First-principles data

r2SCAN+rVV10 predicts that the (11-20) ordered GaTe0.75S0.25 surface [R3m, No. 160] has a surface energy of 0.8 J/m².

r2SCAN gives the (111) surface of SnSi2O6 [C2/c] a surface energy of 1.3 J/m².

r2SCAN predicts that the (210) ScNi surface [Pnma, No. 62] (spin-restricted) has a surface energy of 1.5 J/m².

r2SCAN+rVV10 predicts that the (0001) Ga2Se2S surface [R3m, No. 160] (remark: may be polar) has a surface energy of 0.2 J/m².

r2SCAN gives the (310) surface of Sc2WAl3 [P4332] a surface energy of 1.6 J/m².

r2SCAN predicts that the (101) CoBe12 surface [I4/mmm, No. 139] (spin-restricted) has a surface energy of 2.1 J/m².

r2SCAN gives the (101) Mn4FeCo3 surface [Immm, No. 71] a surface energy of 2.3 J/m².

r2SCAN+rVV10 gives the (100) GeTe surface [Pnma, No. 62] a surface energy of 0.2 J/m².